Simulation summary

## epsilon-InSe [P-6m2, #187], two-dimensional crystal, 1 layer
rev-vdW-DF2 results
m_e*: 0.18 mₑ

## Cu1 La4 Pt3 [Pmm2, #25], substitutional aluminum impurity at the platinum site (site 3 of 3), 1 in 12
BEEF-vdW results
remark: doubtful: it includes the strain energy of another functional's geometry
substitution energy E_sub: 1.89 eV

## Au3 Ga4 Sr2 Zn1 [P-4m2, #115], neutral antisite gold on the zinc sublattice, 40-atom cell
GGA-PBEsol results
mean density of states in a window of roughly ±0.4 eV centred on E_F: 0.450 states/eV per atom

## Ba1 Cu2 Rh1 [R3m, #160], substitutional strontium impurity at the barium site, 1 in 8
HSE results
substitution energy E_sub: 0.00 eV

## S2 Se1 Y4 [R-3m, #166]
GGA-PBEsol results
stiffness matrix element C33: 126.6 GPa
stiffness matrix element C44: 40.10 GPa
Voigt-Reuss-Hill Poisson ratio ν_VRH: 0.291
isotropic aggregate V_P: 5.030 km/s
polycrystalline shear wave velocity: 2.729 km/s
elastic-constant Debye temperature T_D: 317.6 K

## Nb1 Pt1 S4 [P-3m1, #164], substitutional bromine impurity at the sulfur site (next to 3 Nb), 1 in 16
PBEsol+DMFT results
largest lasting magnetic moment of any d shell in the paramagnetic regime: 0.316 Bohr magnetons
max. instantaneous d moment: 1.687 Bohr magnetons

## Li5AgV2S6Se2 [Cm]
LDA results
V/N: 24.4 A^3/atom

## Ga1 In1 S1 Se1 [R3m, #160]
r2SCAN+D3(BJ) results
lattice parameter a: 3.798 Å
lattice parameter c: 48.66 Å

## V4 W5 [C2/m, #12], (010)-oriented surface, 4.3 Å film
HSE results
computed bandgap energy: 0.00 eV

## O6 Sr1 V2 [C2/c, #15], (001)-oriented surface, 8.4 Å film
PET-OMat-S (machine-learned potential) results
surface energy σ: 0.41 J m-2

## L12 CrPt3 [Pm-3m], Ru substituting for Pt, 1 in 24
GGA-PBEsol results
remark: doubtful
mean density of states in a window of roughly ±0.4 eV centred on E_F: 1.027 states/eV per atom
spin polarization P close to the Fermi level: 57.95 %
total spin magnetic moment of the cell: 19.85 Bohr magnetons
maximum spin magnetic moment on a single atom: 2.728 Bohr magnetons

## Ag2 Au1 Bi1 Ca4 [R-3m, #166]
HISS results
computed bandgap energy: 0.00 eV

## Br3 K1 Sr1 [Cmcm, #63], (100)-oriented surface, 8.8 Å film
GGA-PBEsol results
surface energy σ: 0.30 J m-2

## Al4 Co1 Ru3, thin film exposing the (100) face, about 8 Å thick ({110} on the underlying cubic axes)
HSE results
mean density of states in a window of roughly ±0.2 eV centred on E_F: 0.374 states/eV per atom

## Pb2 S1 Te1 [C2/m, #12], (001)-oriented surface, 21.5 Å film
GGA-PBEsol results
conduction band minimum below the vacuum level: 3.68 eV

## Ru2 Si1 W1 [P4/mmm, #123]
HSE results
remark: doubtful: it includes the strain energy of another functional's geometry
formation energy per atom: -0.47 eV/atom

## Mo4 S1 Se5 Te2 [P3m1, #156], neutral vacant molybdenum site (site 3 of 4), 36-atom cell, from the pure elements
rev-vdW-DF2 results
remark: doubtful
formation energy E_f: 5.19 eV

## Y2Cu3Si [Pmm2]
r2SCAN+SOC results
mean density of states in a window of roughly ±0.4 eV centred on E_F: 0.560 states/eV per atom

## CoNi2Al4 [R-3m], (0001) surface, 6.5 Å film
HISS results
computed bandgap energy: 0.00 eV

## Al4 As3 In2 Sb3 [P1, #1], substitutional sulfur impurity at the arsenic site (next to 3 Al and 1 In), 1 in 6
HSE results
computed widest band gap in the vicinity of the Fermi level: 0.476 eV
computed gap between the highest occupied and lowest unoccupied levels: 0.000 eV

## As3 Sn3 Y10 [P-62m, #189], neutral vacant arsenic site, 32-atom cell, from the pure elements
PET-MAD-S 1.6 (machine-learned potential) results
formation energy E_f: 4.26 eV

## Al1 As1, substitutional lithium impurity at the aluminum site, 1 in 16
MACE-MPA-0 (machine-learned potential) results
substitution energy E_sub: 1.23 eV

## GeSi6C [Pmm2], neutral Si vacancy (site 4 of 6), 32-atom cell
rev-vdW-DF2 results
mean density of states in a window of roughly ±0.4 eV centred on E_F: 0.134 states/eV per atom

## V3Cr3Ge2 [R32]
HSE results
mean density of states in a window of roughly ±0.2 eV centred on E_F: 0.348 states/eV per atom

## Al4 Cu1 Ir5 [P4/mmm, #123], (110)-oriented surface, 8.4 Å film
LDA results
mean density of states in a window of roughly ±0.2 eV centred on E_F: 0.661 states/eV per atom

## C3 Cl4 Se2 [P21/m, #11], neutral vacant chlorine site (site 3 of 3), 36-atom cell
rVV10 results
total spin magnetic moment of the cell: 1 Bohr magnetons
maximum spin magnetic moment on a single atom: 0.300 Bohr magnetons

## Hf2 V1 Zn1 [P4/mmm, #123], (110)-oriented surface, 16.2 Å film
GGA-PBEsol results
remark: doubtful
mean nearest-neighbor separation: 2.741 Å
slab thickness d between the centres of the outermost atoms: 13.94 Å
closest atom–atom distance: 2.625 Å

## Ce2 Ga10 Ni1 [I4/mmm, #139], neutral antisite nickel on the gallium sublattice (site 1 of 4), 26-atom cell
r²SCAN results
remark: doubtful: the cells may be in different spin or electronic states, so their differences needn't come from the stated change
mean density of states in a window of roughly ±0.4 eV centred on E_F: 0.450 states/eV per atom
spin polarization P close to the Fermi level: 38.27 %
total spin magnetic moment of the cell: 4.166 Bohr magnetons
maximum spin magnetic moment on a single atom: 1.003 Bohr magnetons

## Ag3 Ba1 Sb2 [P-1, #2], neutral vacant silver site (next to 7 Ag and 3 Sb), 24-atom cell, from the pure elements
r²SCAN results
formation energy E_f: 0.20 eV

## As1 Cd1 Ge1 P1 [Cc, #9], substitutional selenium impurity at the phosphorus site, 1 in 8
r²SCAN results
lattice parameter a: 8.322 Å
unit cell dimension b: 8.341 Å
lattice parameter c: 6.967 Å
average bond length at the dopant site (4 nearest neighbors): 2.635 Å
lattice volume change on a per-atom basis: 1.921 %

## Al5 Ni4 Ru1 [C2/m, #12], (100)-oriented surface, 11.8 Å film
TM results
remark: doubtful: it includes the strain energy of another functional's geometry
surface energy σ: 2.42 J m-2

## Ga2 Sn3 Sr3 [P21/m, #11]
HSE results
computed gap between the highest occupied and lowest unoccupied levels: 0.000 eV